{"formula": "Cd5ZnS6", "sg": "P3m1, no. 156", "xc": "PET-OMat-S (machine-learned potential)", "volume [Å³ per atom]": 25.1}
{"formula": "Ru2Ni4AlGe5", "sg": "I4/mmm, no. 139", "xc": "DFT-r2SCAN", "volume [Å³ per atom]": 12.7}